DFT results

* monoclinic HfO2 in P21/c, Nb on Hf's site next to Si on Hf's site, charge -2, spin 1/2, about C1 symmetry, nucleus: O with 3 Hf at 2.07 to 2.13 Å, 3.94 Å from the atom with the most spin: hybrid DFT (HSE06) (remark: may be spin-contaminated) smallest-magnitude principal value of the ¹⁷O hyperfine tensor 37.0 MHz, intermediate-magnitude principal value of the ¹⁷O hyperfine tensor 37.6 MHz, ¹⁷O principal hyperfine coupling constant (largest in magnitude) 50.6 MHz, core-polarization contribution to the ¹⁷O isotropic hyperfine coupling constant -2.63 MHz